rhombohedral NiRbF6 (R-3m, #166), cell parameters taken from RbPdF6 by DFT-PBEsol -> magnetic moment per atom 0.12 Bohr magnetons per atom
cubic GaFe (Pm-3m, #221), cell parameters taken from AgGa by DFT-PBEsol -> magnetic moment per atom 1.25 Bohr magnetons per atom
MnIrCoGe (F-43m) by optB88-vdW -> magnetic moment per atom 1.25 Bohr magnetons per atom
MoVS4 (R3m) by r2SCAN+D3(BJ) -> magnetic moment per atom 0.16 Bohr magnetons per atom
MgVS2 (C2/m) by DFT (r2SCAN) -> magnetic moment per atom 0.00 Bohr magnetons per atom
monoclinic CrSeBr (chromium selenide bromide) (C2/m, #12), ↑↑↓ spin order by r2SCAN+rVV10 -> magnetic moment per atom 0.33 Bohr magnetons per atom
HNiOF (R3m), spins tetrahedral by DFT-PBEsol -> magnetic moment per atom 0.00 Bohr magnetons per atom
C14H8Fe2N6O4S4 (P-1) by TM -> magnetic moment per atom 0.05 Bohr magnetons per atom
NpSb (Fm-3m) by hybrid DFT (HSE06) -> magnetic moment per atom 1.95 Bohr magnetons per atom
AmO2 (I41/amd) by PBEsol+U -> magnetic moment per atom 1.67 Bohr magnetons per atom
Lu2TiNbO7 (Cmcm) by hybrid DFT (HSE06) -> magnetic moment per atom 0.09 Bohr magnetons per atom
tetragonal CuPt12Mn3 (P4/mmm, #123) by rev-vdW-DF2 -> magnetic moment per atom 0.79 Bohr magnetons per atom